Simulation summary

When tetragonal Pd4PtCu5 [No. 123] is calculated with DFT (r2SCAN), the CIELAB lightness L* is 82, the a* coordinate in CIELAB color space is 0.00, the colour coordinate b* is 4 and the C*ab is 4.
We ran r2SCAN+rVV10 on ZrBr2Cl6 [C2/c] and found that its valence-band separation Ev1 − Ev2 is 0.26 eV.
We ran hybrid DFT (HSE06) on monoclinic Rb3LaF7 [No. 8] and found that its computed band gap Eg is 0.00 eV.
When monoclinic Cs2RbTiCl6 [No. 12] is calculated with r2SCAN+U+rVV10, the average on-site plus induced spin moment μs per Ti is 1 μ_B.